ordered InSi$_{0.25}$Ge$_{0.75}$P [Cm, monoclinic] / r²SCAN / electron effective mass 0.06 m_0
Mg$_{2}$PtZn$_{3}$ [R$\bar{3}$m, rhombohedral] / HSE06 / electronic density of states near the Fermi level (within about 0.2 eV) 0.227 states/eV per atom
ZnCd$_{5}$S$_{4}$Te$_{2}$ [P1, triclinic] / MACE-MPA-0 (machine-learned potential) / G$_{H}$ 15.56 GPa / E$_{VRH}$ 41.88 GPa / frequency of the highest optical mode at Γ in the computed cell 260.3 cm-1 / mixing energy relative to Zn$_{3}$S$_{2}$Te and Cd$_{3}$S$_{2}$Te in the Imm2 structure 6.233 meV per atom / Voigt-Reuss-Hill Poisson ratio ν$_{VRH}$ 0.346 / longitudinal sound speed in the polycrystalline material 3.640 km/s
ordered Ga$_{1.5}$Al$_{1.5}$BAs$_{4}$ [R3m, rhombohedral], on the lattice of Ga3Al3B2P8 / HSE06 / theoretical minimum direct band gap 1.029 eV
Zr3Au6Fe2Co [C2/m] / r²SCAN / theoretical band gap 0.00 eV
PtRh$_{4}$Ti$_{5}$ [P4/mmm, tetragonal] / r²SCAN / crystal density 9.396 g/cm^3 / mean nearest-neighbour (NN) spacing 2.684 Å / lattice parameter along the a axis 3.215 Å / unit-cell edge length c 14.47 Å / average distance from the Pt site to its 8 nearest neighbors 2.714 Å
RbMgSbI$_{6}$ [P312, trigonal], at 8 GPa / HSE06 / mean atomic volume 34.0 A^3/atom
CaCuGa$_{3}$ [F222, orthorhombic] / PBEsol+D3(BJ) / electronic density of states near the Fermi level (within about 0.4 eV) 0.329 states/eV per atom
MgK$_{2}$ZnH$_{5}$F [I4mm, tetragonal] / r²SCAN / hole eff. mass (directional harmonic avg.) 0.536 m_0 / frequency of the highest optical mode at Γ in the computed cell 1413 cm-1
HfTi2SiC4 [P3m1], -0.8% biaxial strain in the (0001) plane / r2SCAN+D3(BJ)-ATM (remark: doubtful) / low-frequency dielectric constant 22.3
ordered In$_{0.5}$Al$_{0.5}$As$_{0.25}$Sb$_{0.75}$ [P$\bar{4}$m2, tetragonal] / HSE06 / theoretical minimum direct band gap 0.970 eV
TaIrCoAl [R3m] / r²SCAN / net spin moment 0.00 Bohr magnetons per atom